Calculated properties

Cu2SnS3 in Cmc21 was studied in r2SCAN + SOC (remark: The undoped crystal's own electrons and holes change the coefficient by 10 μV/K or more up to 10¹⁹ per cm³ at 300 K, up to 10²⁰ at 600 K and up to 10²⁰ at 900 K, and the second set's often at heavier doping and lower temperature too. Those values, of which some even have their sign reversed, hang on the gap, and on giving electrons and holes the same relaxation time. r2SCAN usually makes a gap too narrow. HSE06 gives these bands a gap of 0.70 eV), where its thermopower S (undoped, T = 300 K) equals -86 μV/K, its thermopower S (undoped, T = 600 K) equals -69 μV/K and its thermopower S (undoped, T = 900 K) equals -63 μV/K.
C8H10O8P2U in P21/c was studied in r2SCAN+rVV10, where its square root of the a-axis mean-square displacement of O at 298 K equals 0.145 Å, its r.m.s. amplitude of vibration of oxygen parallel to the b axis at 298 K equals 0.150 Å and its u_rms of O along c at 298 K equals 0.157 Å.
N2TeS2 in C2/m was studied in r2SCAN+rVV10 (remark: without LO-TO splitting), where its highest Γ-point phonon frequency equals 2400 cm⁻¹.
Within r2SCAN+U, Y3VO6 in R-3 (at 300 kelvin) is found to have a phonon thermal conductivity (κph) of 4.5 W/m-K, a κ_lat without phonon-isotope scattering of 4.5 W/m-K, a lattice thermal conductivity at a grain size of 100 nm of 3.5 W/m-K, a lattice component of thermal diffusivity of 1.8 mm²/s, a volumetric heat capacity at constant volume of 2.44 MJ/(m³ K) and a heat-capacity-weighted anharmonic phonon linewidth as a percentage of frequency of 2.8.
P-type conduction in Hf3SiO8 in P-43m was studied in HSE06 + SOC (remark: The holes are so heavy that they may hop rather than move in bands, which the calculation assumes), where its maximum S²σ/τ at 300 K equals 35 ×10¹⁰ W/(m K² s), its maximum S²σ/τ at 600 K equals 44 ×10¹⁰ W/(m K² s) and its maximum S²σ/τ at 900 K equals 46 ×10¹⁰ W/(m K² s).
Cu(BF4)F in C2/c was studied in r2SCAN meta-GGA, where its maximum phonon frequency equals 1183 cm⁻¹, its highest LO phonon frequency at Γ equals 1183 cm⁻¹, its DOS-weighted average phonon frequency ωav equals 406 cm⁻¹, its equivalent Debye temperature for the first phonon frequency moment equals 779 K, its widest phononic band gap equals 181 cm⁻¹ and its zero-point vibrational energy equals 75.5 meV per atom.
N-type carriers in Y3InO6 in Cmc21 was studied in HSE06 + SOC, where its S (300 K, doping 1e+18 cm⁻³) equals -400 μV/K, its S (300 K, doping 1e+19 cm⁻³) equals -210 μV/K and its S (300 K, doping 1e+20 cm⁻³) equals -68 μV/K.
P-type conduction in Ga3AlN4 in Cm was studied in HSE06 + SOC, where its S (300 K, doping 1e+18 cm⁻³) equals 624 μV/K, its S (300 K, doping 1e+19 cm⁻³) equals 428 μV/K, its S (300 K, doping 1e+20 cm⁻³) equals 241 μV/K and its S (300 K, doping 1e+21 cm⁻³) equals 89 μV/K.
EuOs2P2 in I4/mmm was studied in DFT (PBEsol), where its minority-spin transport electron-phonon coupling constant equals 0.43.
The O 1s core level of MnInO3 in P63/mmc (reference: IrO2, in space group 136) was studied in r2SCAN meta-GGA, where its binding energy relative to the valence band maximum equals 529.73 eV, its BE shift equals -0.27 eV, its initial-state component of the XPS chemical shift equals -1.22 eV and its relaxation contribution to the binding energy shift equals 0.95 eV.
Within PBEsol+U, Ag5Co2F12 in C2/m is found to have an electronic part of the relative permittivity (εel) of 3.62, an ionic part of the relative permittivity of 4.41, a refractive index of 1.90, a birefringence Δn of 0.367, a reflectivity below the band gap of 0.097 and an electronic polarisability of 30.6 Å³ per formula unit.
luzonite-type In3GaAs4 in P-43m was studied in r2SCAN+rVV10, where its specific heat c at T = 300 K equals 0.266 kJ/(kg K).
Within r2SCAN + SOC, p-type conduction in BiSe2 in C2/m (remark: The undoped crystal's own electrons and holes change the coefficient by 10 μV/K or more up to 10¹⁸ per cm³ at 600 K and up to 10¹⁹ at 900 K, and the second set's often at heavier doping and lower temperature too. Those values hang on the gap, and on giving electrons and holes the same relaxation time. r2SCAN usually makes a gap too narrow. HSE06 gives these bands a gap of 0.99 eV) is found to have a S (300 K, doping 1e+18 cm⁻³) of 490 μV/K, a S (300 K, doping 1e+19 cm⁻³) of 302 μV/K, a S (300 K, doping 1e+20 cm⁻³) of 175 μV/K and a S (300 K, doping 1e+21 cm⁻³) of 89 μV/K.
P-type conduction in ZrSe3 in P21/m was studied in r2SCAN + SOC (remark: The undoped crystal's own electrons and holes change the coefficient by 10 μV/K or more up to 10¹⁸ per cm³ at 600 K and up to 10¹⁹ at 900 K, and the second set's often at heavier doping and lower temperature too. Those values, of which some even have their sign reversed, hang on the gap, and on giving electrons and holes the same relaxation time. r2SCAN usually makes a gap too narrow. HSE06 gives these bands a gap of 0.93 eV), where its S (600 K, doping 1e+18 cm⁻³) equals 207 μV/K, its S (600 K, doping 1e+19 cm⁻³) equals 403 μV/K, its S (600 K, doping 1e+20 cm⁻³) equals 219 μV/K and its S (600 K, doping 1e+21 cm⁻³) equals 73 μV/K.
Hf2NiRuSb2 in I-42d (at 300 kelvin) was studied in r2SCAN meta-GGA, where its lattice thermal conductivity κL in the a direction equals 12 W/m-K, its b-direction phonon thermal conductivity kph equals 12 W/m-K and its κ_lat (c axis) equals 11 W/m-K.
Within r2SCAN+U+rVV10, CsCoCl3 in P63/mmc is found to have an average on-site force constant of Cs of 27 N/m, an average on-site force constant of Co of 103 N/m and an average on-site force constant of Cl of 64 N/m.